Simulation summary

Formula & Space group & System & Functional & Result \\
\hline
ordered Hf$_{0.5}$Zr$_{0.5}$O$_2$(100) surface & Pmmn, no. 59 & slab thickness = 3.6 Å & DFT-PBEsol & average nearest-neighbor distance ⟨d$_{NN}$⟩ 1.979 angstrom; film thickness (nucleus to nucleus) 1.896 angstrom; closest atom–atom distance 1.973 angstrom \\
NiCdSn2 & P-3m1 & (10-10) surface, 3.7 Å film & DFT-PBEsol & average nearest-neighbor distance ⟨d$_{NN}$⟩ 2.587 angstrom; film thickness (nucleus to nucleus) 2.084 angstrom; closest atom–atom distance 2.552 angstrom \\
SrCaSi(100) surface & Pnma, no. 62 & slab thickness = 8.1 Å & DFT-PBE & average nearest-neighbor distance ⟨d$_{NN}$⟩ 3.117 angstrom; film thickness (nucleus to nucleus) 7.135 angstrom; closest atom–atom distance 2.952 angstrom \\
antifluorite lithium selenide(110) surface & - & slab thickness = 4.3 Å & DFT-r2SCAN & average nearest-neighbor distance ⟨d$_{NN}$⟩ 2.490 angstrom; film thickness (nucleus to nucleus) 1.926 angstrom; closest atom–atom distance 2.490 angstrom \\
mitrofanovite Pt$_3$Te$_4$(10$\bar{1}$1) surface & - & slab thickness = 6.9 Å & DFT-PBE & average nearest-neighbor distance ⟨d$_{NN}$⟩ 2.620 angstrom; film thickness (nucleus to nucleus) 6.039 angstrom; closest atom–atom distance 2.577 angstrom \\
ordered Zr$_{0.5}$Ti$_{0.5}$Si(100) surface & Pmn2$_1$, no. 31 & slab thickness = 3.7 Å & DFT-PBEsol & average nearest-neighbor distance ⟨d$_{NN}$⟩ 2.507 angstrom; film thickness (nucleus to nucleus) 2.090 angstrom; closest atom–atom distance 2.395 angstrom \\
Si2CGe & R3m & (11-20) surface, 5.0 Å film & DFT-PBEsol & average nearest-neighbor distance ⟨d$_{NN}$⟩ 1.999 angstrom; film thickness (nucleus to nucleus) 4.697 angstrom; closest atom–atom distance 1.807 angstrom \\
B1 zirconium nitride(001) surface & - & slab thickness = 11.4 Å & DFT-PBEsol & average nearest-neighbor distance ⟨d$_{NN}$⟩ 2.229 angstrom; film thickness (nucleus to nucleus) 9.212 angstrom; closest atom–atom distance 2.159 angstrom \\
mercuric sulfate(100) surface & Pmn2$_1$, no. 31 & slab thickness = 13.1 Å & DFT-PBEsol & average nearest-neighbor distance ⟨d$_{NN}$⟩ 1.612 angstrom; film thickness (nucleus to nucleus) 12.12 angstrom; closest atom–atom distance 1.477 angstrom \\
rutile titanium dioxide(001) surface & - & slab thickness = 5.9 Å & DFT-PBE & average nearest-neighbor distance ⟨d$_{NN}$⟩ 1.798 angstrom; film thickness (nucleus to nucleus) 4.736 angstrom; closest atom–atom distance 1.778 angstrom \\
Ba$_2$CaF$_6$(11$\bar{2}$0) surface & P$\bar{3}$m1, no. 164 & slab thickness = 6.3 Å & DFT-PBEsol & average nearest-neighbor distance ⟨d$_{NN}$⟩ 2.419 angstrom; film thickness (nucleus to nucleus) 4.309 angstrom; closest atom–atom distance 2.224 angstrom \\
tungsten mononitride(10$\bar{1}$0) surface & P6$_3$mc, no. 186 & slab thickness = 10.1 Å & DFT-PBE & average nearest-neighbor distance ⟨d$_{NN}$⟩ 1.998 angstrom; film thickness (nucleus to nucleus) 8.773 angstrom; closest atom–atom distance 1.963 angstrom \\
Cd$_2$ZnTe$_3$(010) surface & Imm2, no. 44 & slab thickness = 6.7 Å & DFT-PBEsol & average nearest-neighbor distance ⟨d$_{NN}$⟩ 2.683 angstrom; film thickness (nucleus to nucleus) 4.690 angstrom; closest atom–atom distance 2.631 angstrom \\
ordered PtS$_{0.5}$SeTe$_{0.5}$ & P3m1, no. 156 & 2D sheet, 1-layer-thick film & PBE+D3(BJ) & average nearest-neighbor distance ⟨d$_{NN}$⟩ 2.530 angstrom; distance between the outermost atomic planes 7.735 angstrom; cell parameter a 3.770 angstrom \\
PtPdSi(100) surface & I$\bar{4}$m2, no. 119 & slab thickness = 6.0 Å & DFT-r2SCAN & average nearest-neighbor distance ⟨d$_{NN}$⟩ 2.415 angstrom; film thickness (nucleus to nucleus) 3.981 angstrom; closest atom–atom distance 2.405 angstrom \\
theta-tantalum nitride(11$\bar{2}$0) surface & P$\bar{6}$m2, no. 187 & slab thickness = 4.4 Å & DFT-PBEsol & average nearest-neighbor distance ⟨d$_{NN}$⟩ 2.105 angstrom; film thickness (nucleus to nucleus) 2.765 angstrom; closest atom–atom distance 2.061 angstrom \\
Co$_2$NiSi$_6$(11$\bar{2}$0) surface & P$\bar{3}$m1, no. 164 & slab thickness = 7.5 Å & DFT-PBEsol & average nearest-neighbor distance ⟨d$_{NN}$⟩ 2.290 angstrom; film thickness (nucleus to nucleus) 5.781 angstrom; closest atom–atom distance 2.256 angstrom \\
Zr2OsCu & P4/mmm & (110) surface, 9.2 Å film & DFT-PBE & average nearest-neighbor distance ⟨d$_{NN}$⟩ 2.740 angstrom; film thickness (nucleus to nucleus) 7.104 angstrom; closest atom–atom distance 2.683 angstrom \\
full-Heusler Co$_2$FeAl(110) surface & - & slab thickness = 8.0 Å & DFT-PBEsol & average nearest-neighbor distance ⟨d$_{NN}$⟩ 2.388 angstrom; film thickness (nucleus to nucleus) 6.243 angstrom; closest atom–atom distance 2.362 angstrom \\
bismuth antimonide(001) surface & P2/c, no. 13 & slab thickness = 12.8 Å & DFT-PBEsol & average nearest-neighbor distance ⟨d$_{NN}$⟩ 2.932 angstrom; film thickness (nucleus to nucleus) 9.438 angstrom; closest atom–atom distance 2.873 angstrom \\
Mo3TlSe3 & P63/m & (0001) surface, 11.2 Å film & DFT-PBEsol & average nearest-neighbor distance ⟨d$_{NN}$⟩ 2.666 angstrom; film thickness (nucleus to nucleus) 8.999 angstrom; closest atom–atom distance 2.470 angstrom \\
NaSn$_2$As$_2$(11$\bar{2}$0) surface & R$\bar{3}$m, no. 166 & slab thickness = 8.1 Å & DFT-PBE & average nearest-neighbor distance ⟨d$_{NN}$⟩ 2.745 angstrom; film thickness (nucleus to nucleus) 6.560 angstrom; closest atom–atom distance 2.646 angstrom \\
Ge2SeS & - & sheet & DFT-PBEsol & average nearest-neighbor distance ⟨d$_{NN}$⟩ 2.434 angstrom; distance between the outermost atomic planes 2.633 angstrom; cell parameter a 5.585 angstrom; lattice parameter b 5.590 angstrom; mean interatomic distance between selenium and its 3 nearest neighbouring atoms 2.615 angstrom; mean interatomic distance between sulfur and its 3 nearest neighbouring atoms 2.464 angstrom \\
AlIn5As6 & Cm & (010) surface, 12.7 Å film & DFT-PBEsol & average nearest-neighbor distance ⟨d$_{NN}$⟩ 2.561 angstrom; film thickness (nucleus to nucleus) 11.32 angstrom; closest atom–atom distance 2.463 angstrom \\